First-principles data

PBEsol+U run on Li2TiMoO6 (space group P4/mmm) finished: mean atomic volume = 11.4 Å³/atom
PBE+D3(BJ) run on MoReS2Se2 (space group P3m1) finished: mean atomic volume = 18.3 Å³/atom
PET-OMAD-S (machine-learned potential) run on Ti2NbN2 (space group R3m) finished: mean atomic volume = 11.3 Å³/atom
SCAN run on RuAg (space group P-6m2) finished: calculated VBM–CBM gap = 0.00 eV
PBEsol+D3 run on rock-salt silver monochloride, uniaxial strain ∥ [110]: -0.75% (remark: doubtful) finished: harmonic average of the effective mass of holes over crystal directions = 0.596 mₑ
PBEsol run on ZrPtS2Se2, 2D form finished: conduction-band effective mass = 0.42 mₑ
PBE+D3(BJ) run on W2S3Se (space group Cm) (remark: doubtful) finished: conduction-band effective mass = 0.51 mₑ
GFN1-xTB (tight binding) run on 4H-Ge (space group P63/mmc) finished: c44 = 27.37 GPa, Poisson's ratio (Hill) = 0.304, empirical Vickers hardness estimate = 4.760 GPa, polycrystalline P-wave velocity = 4.759 km s⁻¹, S-wave velocity of the polycrystalline material = 2.525 km s⁻¹, θD^el = 289.7 K; vs lab value: Ge (Fd-3m): Poisson's ratio = 0.28; Ge (cubic, Fd-3m): longitudinal speed of sound = 5.295 km/s (0 K), transverse speed of sound = 3.207 km/s (0 K); Ge (diamond, Fd-3m): Vickers hardness = 780 kgf/mm², or 7.65 GPa, Debye temperature = 370 K (0 K)